DFT results

compound; symmetry; system; method; remark; result
monoclinic zirconium dioxide; P21/c; substitutional vanadium on the zirconium site, in its lowest form at each charge; HSE06; not checked against measurements; relaxation volume in charge state 0 -4.2 Å^3
Si(100)-(2×1):H with one H bonded to each Si of every dimer; -; "band of the C-C stretch of CH3 bonded to C (mixed with the rock of CH3 bonded to C; the higher in wavenumber of 2 such; one mode per cell) at the reacting site after the step Si-H* + Hf(NEtMe)4 → Si-NEtMe* + HfH(NEtMe)3, 1.2 nm² cell"; r²SCAN+rVV10; the product may have lower forms; harmonic frequency ω 1076 cm-1
bare Al(111) slab; -; "O atom (bonded to C and Si; O-C 1.44 Å, O-Si 1.61 Å; one of 2 alike) of intact adsorbed Si(OEt)4, coverage 0.91 per nm²"; r²SCAN ΔSCF on r²SCAN+rVV10 geometries; not checked against measurements; initial-state part of the O 1s shift (relative to O bonded to C and Si in gaseous Si(OEt)4, after adding the adsorbate-free surface's work function) 1.61 eV
intermediate in the aqueous cleavage of the Sn-O bond of Sn(CH3)(OH)2-OSn(OH)2CH3 (a cluster model of a tin-oxo resist) by HO2⁻ (keeping its O-O bond); -; "3 further explicit waters, etchant at 1 mol/L, a path on which the metal first binds the new group; at this point: with the bond whole and a new group other than water on the metal"; ωB97M-V/SMD//B3LYP-D4; -; "Wiberg bond index of the Sn–O bond to the leaving group 0.49; IAO-derived charge of the tin center 1.83 e; IAO charge on the leaving O -0.88 e"